Simulation summary

rev-vdW-DF2//r2SCAN+rVV10 run on a-SiO2 with 4.1 OH/nm², reaction O-H* + O-Hf(NEt2)3* → (O)2Hf(NEt2)2* + HNEt2 (later ligand exchange; following O-H* + Hf(NEt2)4 → O-Hf(NEt2)3* + HNEt2; the grafted Hf is bonded to one O of the surface), 1.45 nm² cell (remark: r2SCAN+rVV10 missed its lab check on barriers; may be largely strain; one patch of a glass that a learned potential made) finished: reaction barrier = 0.22 eV, barrier for the back reaction of the adsorbed products = 0.70 eV, max(E_j − E_i) over all states i and later states j of the reaction path, including the desorbed state = 0.49 eV